Compound & Symmetry & Case & Functional & Remark & Result \\
\hline
silanol-terminated SiO$_2$ (α-cristobalite, (101) face) with 4.9 single ≡Si–OH sites per nm² & - & surface O atom (bonded to H and Si, and to Ga of the adsorbate; 0.1 Å below the adsorbate-free surface's top heavy atom) beside the adsorbed product of the step O-GaMe2* + H2O → O-GaMe(OH)* + CH4 (earlier: GaMe3 binds at O-H and loses Me as CH4), coverage 0.61 per nm² & r2SCAN on r2SCAN+rVV10 geometries & the product may have lower forms & ground-state Bader charge of O -1.47 e; q$_{Bader}$(O) with the core hole (hole charge included) -0.93 e \\
SiO2 on Si(110) & - & Si dangling bond (backed by three Si, a centre of the Pb family) near the interface, 0.9 Å into the Si from interface 1, total charge 0, reaction: Si• + HCl → Si-Cl + H & r2SCAN & one path at one site in one model; the released atom ends up bonded, not free; not checked against measurements & E$_{IS}$ relative to neutral DB + HCl(g) 0.87 eV; transition-state energy, E$_{TS}$, with the bare neutral dangling bond and HCl in the gas phase as the energy zero 1.05 eV; final-state energy relative to the isolated neutral dangling bond and gas-phase HCl -0.14 eV; reaction energy referenced to isolated reactants, with the products fully separated 0.72 eV \\
cubic AsGa & - & ruthenium dopant on a gallium site, net spin 1 μB at charge 0 and 2 μB at charge -1 & HISS & the spin is unsure; such barriers missed their lab check, and real ones can be far lower & activation barrier for capture of an electron at charge 0, Marcus model 0.25 eV; hole capture barrier from Marcus theory (initial charge state -1) 1.03 eV \\
θ-Al$_2$Cu & I4/mcm & averaged over orientations, single crystal with fully diffuse surfaces & r2SCAN + a Boltzmann size-effect model & not checked against measurements; its bulk resistivity comes from a calculation that missed its lab check & ρ$_{film}$ (5 nm, 295 K) 12.8 μΩ-cm; ρ$_{film}$ (10 nm, 295 K) 9.32 μΩ-cm; ρ$_{film}$ (20 nm, 295 K) 7.38 μΩ-cm; ρ$_{film}$ (50 nm, 295 K) 6.16 μΩ-cm \\